Calculated properties

- the fcc Cu(001) / 7 F atoms per nm² / fcc Cu(001) junction, listed from the bottom up, close-packed rows parallel: r2SCAN (remark: an idealized interface) Q_Bader/A of the F -5.1 e/nm²
- the CsCl-type NiAl(110) / 12.1 F atoms per nm² / CsCl-type NiAl(110) junction, listed from the bottom up, close-packed rows parallel: r2SCAN (remark: an idealized interface; a lower structure may exist) Q_Bader/A of the F -11.6 e/nm²
- fcc Ir(111) junction with an F areal density of 12.1 × 10¹⁸ m⁻² between the two Ir leads, listed from the bottom up, close-packed rows parallel, the two leads twinned: r2SCAN (remark: an idealized interface) Q_Bader/A of the F -7.6 e/nm²
- MnP-type NiSi(010)/7 F atoms per nm²/MnP-type NiSi(010) junction, listed from the bottom up, close-packed rows parallel: r2SCAN (remark: an idealized interface; a lower structure may exist) Q_Bader/A of the F -6.3 e/nm²
- FeB-type TiSi(010)/7.7 F atoms per nm²/FeB-type TiSi(010) junction, listed from the bottom up, close-packed rows parallel: r2SCAN (remark: an idealized interface) Q_Bader/A of the F -6.1 e/nm²
- the L12 Al3Sc(111) / 8.1 F atoms per nm² / L12 Al3Sc(111) junction, listed from the bottom up, close-packed rows parallel, the two leads twinned: r2SCAN (remark: an idealized interface; a lower structure may exist) Q_Bader/A of the F -7.1 e/nm²
- Si-terminated fluorite NiSi2(111)/F/Si-terminated fluorite NiSi2(111) junction with 8 F atoms/nm², listed from the bottom up, close-packed rows parallel, the two leads twinned: r2SCAN (remark: an idealized interface; a lower structure may exist) Q_Bader/A of the F -7.1 e/nm²